First-principles data

alpha-GaN, iron–lithium complex (Fe_Ga–Liᵢ), in its lowest form at each charge by DD-r2SCAN (remark: not checked against measurements) -> E(+/0) - E_VBM 2.35 eV, pressure coefficient of ε(+1/0) − EV 8 meV/GPa, pressure coefficient of the depth of the (+1/0) charge transition level below the conduction band edge 30 meV/GPa
interstitial H in a non-crystalline In-Hf-Zn mixed oxide (In:Hf:Zn = 3:1:2 by moles of metal), mean over 5 sites with 2 In around the site by HSE06 (remark: a learned potential made the glass; not checked against measurements; in r2SCAN it would probably ionise first at some sites) -> lowest saddle-point energy relative to the initial site for one H hop between metals, q = -1 0.97 eV
a-In–Ga–Zn–O with cation ratio In:Ga:Zn = 2:1:1, H on metal at an O vacancy holding two H (charge +2) by LAK on r2SCAN geometries (remark: such values missed their lab check, which had only other elements; a learned potential made the glass; some sites include a lasting rearrangement of the glass) -> ²H nuclear quadrupole coupling constant C_Q (mean absolute value, 8 sites) 0.050 MHz, magnitude of the ²H NQCC C_Q, lowest of 8 sites 0.027 MHz, upper end of the range of ²H C_Q magnitudes at 8 sites 0.086 MHz, ²H C_Q magnitude std. dev. (1σ, 8 sites) 0.025 MHz
N on O's site with added H near the interface of amorphous HfO2 on amorphous In3GaZn2O8, 2.6 Å into the amorphous In3GaZn2O8 from interface 1 by HISS (remark: one site in one model; the passivant doesn't stay bonded at the defect; a nearby site is lower; a lower state of another sort isn't counted; includes a wider rearrangement of the stack; the same calculation in HSE06 missed its lab check) -> +6/+5 trap level above the valence band edge of amorphous In₃GaZn₂O₈ 1.43 eV, +5/0 trap level above the valence band edge of amorphous In₃GaZn₂O₈ 2.09 eV
amorphous In-Zn oxide (In:Zn = 1:2), O atom (bonded to 1 In and 3 Zn; 3.95 Å from the defect) at interstitial H (charge +1; as a hydroxyl; nearest metals Zn at 2.5 Å, In at 2.6 Å, Zn at 2.6 Å, Zn at 2.6 Å and In at 3.0 Å) by HSE06 on r2SCAN geometries (remark: such values missed their lab check; a learned potential made the glass; includes a lasting rearrangement of the glass) -> electric quadrupole coupling constant C_Q of the O-17 nucleus 2.77 MHz
ordered Hf₀.₅Zr₀.₅O₂ [#7], sulfur substitutional on oxygen (SO), polar orthorhombic phase, Hf and Zr in alternate (001) planes, charge -1, spin 1/2, on the O site with 1 Hf and 2 Zr at a mean 2.11 Å, about C1 symmetry, nucleus: Zr with 7 O at 2.09 to 2.22 Å, 3.19 Å from the atom with the most spin by HSE06 -> N↑ − N↓ in the atom's Voronoi cell 0.172 electrons, integrated s spin density inside the atomic PAW sphere 0.013 electrons, atomic d spin population ρd (PAW sphere) 0.125 electrons, f-orbital spin population in the atom's PAW sphere 0.001 electrons
zinc-blende BP, gadolinium substitutional on boron (GdB), in the growth that favours it most, with chemical potentials relative to the elements of -3.63 eV for Gd and -0.9 eV for B by r2SCAN with HSE06 band edges (remark: not converged with the cell's size; the defect may not keep this charge in a larger cell; the guest's 4f shell is frozen; not checked against measurements) -> E_form at the VBM (q = -1) 11.32 eV
HfO2 [Pca21], F on O's site next to N on O's site, charge -1, spin 1/2, on the O site with 3 Hf at a mean 2.10 Å and the O site with 4 Hf at a mean 2.18 Å, about C1 symmetry, nucleus: F with 3 Hf at 2.15 to 2.31 Å, part of the defect, 2.15 Å from the atom with the most spin by HSE06 (remark: this charge is never the stable one; the electron may be partly the host's own; in a test radical the isotropic part was over 25% off the all-electron value) -> isotropic ¹⁹F hyperfine coupling constant -3.31 MHz, anisotropic hf coupling A_aniso of ¹⁹F (A∥ = A_iso + 2A_aniso) 4.75 MHz
gas-phase reaction Hf(CH3O)(MeCp)2(CH3) + SiH(NH2)3 → HfH(CH3O)(MeCp)(CH3) + Si(NH2)3(cyclo[C(CH3)CHCHCHCH]), second reactant: a molecular model of a hydride on nitride; surface modeled: silicon nitride by r2SCAN-D4//ωB97X-D3(BJ) (remark: not checked against measurements; the saddle lies below the separated products; another of the model's groups binds in the highest saddle, which may lie too low) -> ΔH‡(298 K) relative to separated reactants on the singlet surface 147.5 kJ mol⁻¹
gaseous Co(CO)(PMe3), name: carbonyl(trimethylphosphine)cobalt by ωB97M-V//ωB97X-D3(BJ) (remark: not checked against measurements) -> adiabatic ionisation potential (AIP) 5.39 eV
monoclinic (P21/c) Hf₀.₅Zr₀.₅O₂ with Y on 12.5% of cation sites and F on 6.25% of anion sites, stress-free, one quasi-random Hf14Zr14Y4O60F4 cell by r2SCAN (remark: not checked against measurements) -> direction-averaged optical permittivity 4.47
bare SnO₂(110) in the rutile structure, ordered monolayer of the thiol C6H6S (R-SH → RS* + H*, R = phenyl, H* on a surface anion), 3.11 molecules per nm², 2 per cell by optB88-vdW on rev-vdW-DF2 geometries (remark: this kind of calculation missed its lab check; sensitive to the slab's thickness; such changes were mostly too negative) -> ΔWF upon coating (vacuum-level offset, band bending not included) -1.33 eV
wurtzite AlN with Mg on 25% of the cation sites and Sn on 25% of the cation sites, stress-free, one quasi-random Al24Mg12Sn12N48 cell by LDA (remark: the same calculation in HSE06 missed its lab check) -> calculated bandgap (counting any defect levels) 1.01 eV
8-formula-unit perovskite SrTiO₃ cell containing 1 In and 1 Nb in place of Ti atoms, lowest arrangement found, stress-free, space group P1, pseudocubic axes a ≤ b ≤ c by r2SCAN+rVV10 (remark: this method missed its lab check; the cell is polar, so this may be a frozen ferroelectric's response; omits the quantum motion that keeps real SrTiO3 non-polar) -> soft phonon frequency for polarization along a 46 cm^-1, soft-mode frequency ωs in the b direction 153 cm^-1, soft-mode frequency (E ∥ c) 75 cm^-1, fractional soft-mode contribution to ε_ion along a 0.11, relative weight of the soft mode in the phonon part of the permittivity (E ∥ b) 0.18, soft-mode fraction of the ionic dielectric constant along c 0.13
amorphous-phase Ru₄₈W₁₂N₄₀, melt-quenched, atoms at rest by LDA + Kubo-Greenwood on PBEsol geometries (remark: the same calculation in r2SCAN missed its lab check on glasses; a learned potential made the glass) -> residual electrical resistivity ρ_res 193 μΩ cm
cubic InP [#216], nitrogen–oxygen complex (NP–OP), charge 0, spin 1/2, about Cs symmetry, nucleus: In with 1 N at 2.23 Å and 3 P at 2.58 to 2.59 Å, 3.72 Å from the atom with the most spin by HSE06 -> N↑ − N↓ in the atom's Voronoi cell 0.017 electrons, integrated s spin density inside the atomic PAW sphere 0.007 electrons, net p-electron spin within the atom's projector augmented-wave sphere 0.013 electrons, atomic d spin population ρd (PAW sphere) 0.002 electrons
c-BN, interstitial hafnium diffusion, path: the lowest for long-range travel, charge +4 by HSE06 (remark: not checked against measurements) -> barrier height for migration 4.47 eV, ΔVm (> 0 if the migration barrier rises under compression) 3.3 Å3, minimum ∂Em/∂ε_biax over orientations, (001) plane, tensile strain positive -232 meV/%, maximum ∂Em/∂ε_biax over orientations, (001) plane, tensile strain positive -66 meV/%, lowest (signed) strain coefficient of the migration energy among orientations, under uniaxial tension along [110] -290 meV/%, (∂Em/∂ε)_max over orientations, uniaxial stress along [110], tension positive 95 meV/%
α-quartz SiO₂, carbon–carbon complex (CO–CO), in its lowest form at each charge by HSE06 (remark: depends on the cell's size; not checked against measurements) -> lowest principal value of the force dipole tensor at defect charge q = 0 (positive when it dilates the crystal) -12.2 eV, intermediate eigenvalue of the elastic dipole tensor in charge state 0 (positive for lattice expansion) -1.6 eV, maximum eigenvalue of the elastic dipole tensor Pij for q = 0 (positive = expansive) 1.1 eV
diffusion of the interstitial C along the coincidence interface of tetragonal MoSi2(110) with Ru(0001), matched at 7:19 surface cells, rotated by 4.2°, Ru strained by 1.6% and 1.3% by RPBE (remark: the same calculation in r2SCAN missed its lab check; an idealized interface) -> ΔE_seg (reference: same defect in bulk MoSi₂, negative = segregation favored) -3.28 eV
rutile TiO₂, gallium–gallium complex (GaTi–GaTi), charge -2, atom: Ti with 6 O at 1.85 to 2.09 Å, 3.5 Å from the defect by HSE06 ΔSCF on r2SCAN geometries (remark: such values missed their lab check, which had only other elements) -> Ti 2p binding energy shift with respect to the pristine bulk -0.17 eV
a-In–Ga–Zn–O with cation ratio In:Ga:Zn = 2:3:1, Ga atom (with a share of the trapped electrons; neighbours O at 1.84, 1.90 and 1.91 Å; nearest metal Ga at 2.43 Å; 4.59 Å from the defect) at an O vacancy holding one H (charge -1; as H on metal; the missing O was bonded to 2 In and 1 Ga; nearest metals In at 1.6 Å, Ga at 2.4 Å, In at 2.4 Å, Ga at 2.8 Å and Zn at 3.1 Å) by HSE06 ΔSCF on r2SCAN geometries (remark: not checked against measurements; a learned potential made the glass; metals trap two of the electrons, and in HSE06 such forms are almost never as stable as charge +1; without the cell's charged background, about 0.2 eV higher per unit of positive charge) -> Ga 2p BE shift vs. mean Ga BE of the defect-free film -0.46 eV
rock-salt MgO, cobalt substitutional on magnesium (CoMg), charge +2, spin 1/2, about D3d symmetry, nucleus: Co with 6 O at 1.92 Å, part of the defect and with the most spin by DD-PBE0 on HSE06 geometries -> N↑ − N↓ in the atom's Voronoi cell 1.317 electrons
F⁻ attack, with NH₄⁺, on the Si-Si bond of SiH(OH)-Si in water, at an edge site of a ten-atom Si cluster capped with H that models a Si(100) surface, 3 further explicit waters, etchant at 1 mol/L, its parts already together, associative path by ωB97M-V/C-PCM//B3LYP-D4 (remark: this method missed its lab check; the change with temperature is unreliable; B3LYP-D4 and ωB97M-V disagree, so the saddle may be misplaced) -> common logarithm of the transition-state theory (TST) rate per bond per second with 1 molar pre-associated etchant at 80 °C 4.7
α-Al2O3 [R-3c], Re on Al's site, charge +2, spin 1, about C1 symmetry, nucleus: O with 3 Al at 1.88 to 2.05 Å and 1 Re at 1.95 Å, 1.95 Å from the atom with the most spin by HSE06 -> Fermi contact hyperfine coupling a_iso of ¹⁷O -3.22 MHz, ¹⁷O anisotropic HFCC A_aniso (A∥ = A_iso + 2A_aniso) 5.32 MHz, nuclear quadrupole coupling constant of ¹⁷O -3.05 MHz, η 0.73, N↑ − N↓ in the atom's Voronoi cell 0.129 electrons, integrated s spin density inside the atomic PAW sphere 0.001 electrons